Computed values

At the r2SCAN ΔSCF on r2SCAN+rVV10 geometries level, a C atom (bonded to 2 C and O, and to O of the surface) of intact adsorbed acetylacetone (enol) on pristine surface of amorphous Al<sub>2</sub>O<sub>3</sub> (coverage 0.90 per nm²) (remark: one small patch, and a learned potential made the glass; at best metastable, as a reacted form is lower) shows a core-level C 1s binding energy (from the vacuum level of the adsorbate-free surface, calibrated to one measured line) of 294.20 eV.